Computed values

DFT-r2SCAN gives the (10-10) Hf2PdPt5 surface in P-62m, No. 189 a specific surface energy of 2.22 J m⁻².
DFT-r2SCAN gives the (0001) Hf2CS MAX phase surface a specific surface energy of 1.63 J m⁻².
DFT-PBE predicts that the (103) surface of SrAg2Si2 in I4/mmm has a specific surface energy of 0.89 J m⁻².
r2SCAN+rVV10 predicts that the (011) B19 TiPt surface has a specific surface energy of 2.46 J m⁻².
DFT-PBE gives the (010) surface of LaNi in Cmcm (no spin) a specific surface energy of 0.59 J m⁻².
DFT-r2SCAN gives the (110) face of hafnium(IV) silicate (HfSiO4) in I4_1/amd, No. 141 a specific surface energy of 1.51 J m⁻².
DFT-r2SCAN gives the (211) LaMo3B3 surface in Pm-3n, No. 223 a specific surface energy of 1.21 J m⁻².
DFT-r2SCAN gives the (331) surface of Heusler YPd2Pb in Fm-3m a specific surface energy of 1.13 J m⁻².